Calculated properties

O$_{3}$* dissociation to O$_{2}$* + O* at the (10$\bar{1}$5) surface of ruthenium by harmonic transition-state theory on r²SCAN+rVV10//rev-vdW-DF2 (remark: the same calculation in rev-vdW-DF2 missed its lab check on barriers; it probably has a faster way to split; no saddle, as the path falls straight to the products; further bonds break past the saddle) → 200 °C forward rate constant, log10(k/s⁻¹) 10.0, 300 °C forward rate constant, log10(k/s⁻¹) 10.4, 400 °C forward rate constant, log10(k/s⁻¹) 10.7, log10 of the reverse rate constant in s⁻¹ at 300 °C, per site at unit coverages -19.7, log₁₀ of the surface reaction probability per collision from the gas phase at 300 °C 0.0
the reaction Rh(CH2CHCCH2)* → Rh* + CH2CHCCH2* on Rh(211) by harmonic transition-state theory on optB88-vdW//rev-vdW-DF2 (remark: the same calculation in rev-vdW-DF2 missed its lab check on barriers) → 200 °C forward rate constant, log10(k/s⁻¹) 8.1, 300 °C forward rate constant, log10(k/s⁻¹) 8.8, 400 °C forward rate constant, log10(k/s⁻¹) 9.4, log10 of the reverse rate constant in s⁻¹ at 300 °C, per site at unit coverages 11.5
SiHOH* → OH* + SiH* on Mo(110) by harmonic transition-state theory on RPBE//rev-vdW-DF2 → 200 °C forward rate constant, log10(k/s⁻¹) 2.7, 300 °C forward rate constant, log10(k/s⁻¹) 4.3, 400 °C forward rate constant, log10(k/s⁻¹) 5.5, log10 of the reverse rate constant in s⁻¹ at 300 °C, per site at unit coverages 4.7
dissociation of adsorbed CH$_{3}$CH(CH$_{3}$)CH$_{3}$ into adsorbed CH$_{3}$CH(CH$_{2}$)CH$_{3}$ and H on the Al/Co-terminated CoAl(110) surface by harmonic transition-state theory on RPBE//rev-vdW-DF2 (remark: the reactant is unbound in this method, so this means little) → 200 °C forward rate constant, log10(k/s⁻¹) 4.5, 300 °C forward rate constant, log10(k/s⁻¹) 5.9, 400 °C forward rate constant, log10(k/s⁻¹) 6.8
reaction Mo((CH3)3CN)2(N(CH3)2)* → Mo((CH3)3CN)2* + N(CH3)2* on Mo/N-terminated β-Mo2N(001) by harmonic transition-state theory on RPBE//rev-vdW-DF2 (remark: the program warned about an electronic state) → 200 °C forward rate constant, log10(k/s⁻¹) 7.9, 300 °C forward rate constant, log10(k/s⁻¹) 8.9, 400 °C forward rate constant, log10(k/s⁻¹) 9.6, log10 of the reverse rate constant in s⁻¹ at 300 °C, per site at unit coverages 5.1
SiCl$_{2}$OCH$_{3}$* → CH$_{3}$O* + SiCl$_{2}$* on Si-terminated NbSi$_{2}$(10$\bar{1}$2) by harmonic transition-state theory on rev-vdW-DF2 (remark: this method missed its lab check on barriers) → 200 °C forward rate constant, log10(k/s⁻¹) 7.9, 300 °C forward rate constant, log10(k/s⁻¹) 8.8, 400 °C forward rate constant, log10(k/s⁻¹) 9.5, log10 of the reverse rate constant in s⁻¹ at 300 °C, per site at unit coverages 9.6
the reaction cyclo[C(O)CCHCHCHCHCHCH]* → cyclo[C(O)CCCHCHCHCHCH]* + H* on Cu(111) by harmonic transition-state theory on optB88-vdW//rev-vdW-DF2 (remark: the same calculation in rev-vdW-DF2 missed its lab check on barriers) → 200 °C forward rate constant, log10(k/s⁻¹) -0.2, 300 °C forward rate constant, log10(k/s⁻¹) 2.3, 400 °C forward rate constant, log10(k/s⁻¹) 4.1, log10 of the reverse rate constant in s⁻¹ at 300 °C, per site at unit coverages 7.2
elementary step *TiCl$_{3}$ → *TiCl$_{2}$ + *Cl on the Si/Ti-terminated (131) facet of TiSi$_{2}$ (C54 structure, a < b < c) by harmonic transition-state theory on rev-vdW-DF2 (remark: this method missed its lab check on barriers) → 200 °C forward rate constant, log10(k/s⁻¹) 4.7, 300 °C forward rate constant, log10(k/s⁻¹) 6.1, 400 °C forward rate constant, log10(k/s⁻¹) 7.0, log10 of the reverse rate constant in s⁻¹ at 300 °C, per site at unit coverages 4.5
the reaction CCH2CH2C* → CCH2CHC* + H* on Ir(111) by harmonic transition-state theory on r²SCAN+rVV10//rev-vdW-DF2 (remark: the same calculation in rev-vdW-DF2 missed its lab check on barriers) → 200 °C forward rate constant, log10(k/s⁻¹) 4.4, 300 °C forward rate constant, log10(k/s⁻¹) 5.9, 400 °C forward rate constant, log10(k/s⁻¹) 6.9, log10 of the reverse rate constant in s⁻¹ at 300 °C, per site at unit coverages 6.3
the reaction SiI3N(CH3)2* → SiI2N(CH3)2* + I* on Si-terminated tetragonal WSi2(112) by harmonic transition-state theory on RPBE//rev-vdW-DF2 (remark: the reactant is unbound in this method, so this means little) → 200 °C forward rate constant, log10(k/s⁻¹) 10.1, 300 °C forward rate constant, log10(k/s⁻¹) 10.6, 400 °C forward rate constant, log10(k/s⁻¹) 10.9
Cu* + Al(CH$_{3}$)$_{3}$I* → Cu(CH$_{3}$)* + Al(CH$_{3}$)$_{2}$I* on Al-terminated θ-CuAl$_{2}$(001) by harmonic transition-state theory on rev-vdW-DF2 (remark: this method missed its lab check on barriers; the surface itself rearranges; only an estimate, as no saddle converged) → log10 of the forward reaction rate per site in s⁻¹ at unit coverages and 200 °C 3.5, log10 of the forward reaction rate per site in s⁻¹ at unit coverages and 300 °C 5.2, log10 of the forward reaction rate per site in s⁻¹ at unit coverages and 400 °C 6.4
*TiF4 + *AlCl3 → *AlCl3F + *TiF3 on Al-terminated Al3Ti(110) by harmonic transition-state theory on r²SCAN+rVV10//rev-vdW-DF2 (remark: the same calculation in rev-vdW-DF2 missed its lab check on barriers) → log10 of the forward reaction rate per site in s⁻¹ at unit coverages and 200 °C 2.0, log10 of the forward reaction rate per site in s⁻¹ at unit coverages and 300 °C 3.9, log10 of the forward reaction rate per site in s⁻¹ at unit coverages and 400 °C 5.2
reaction cyclo[CH2CH2CH2CH2CH2]* → cyclo[CH2CH2CH2CH2CH]* + H* on Si-terminated hexagonal MoSi2(10-11) by harmonic transition-state theory on rev-vdW-DF2 (remark: this method missed its lab check on barriers; the barrier may be too low, as DFT didn't follow the whole path) → 200 °C forward rate constant, log10(k/s⁻¹) -1.7, 300 °C forward rate constant, log10(k/s⁻¹) 0.6, 400 °C forward rate constant, log10(k/s⁻¹) 2.2, log10 of the reverse rate constant in s⁻¹ at 300 °C, per site at unit coverages -1.9, log₁₀ of the surface reaction probability per collision from the gas phase at 300 °C -11.7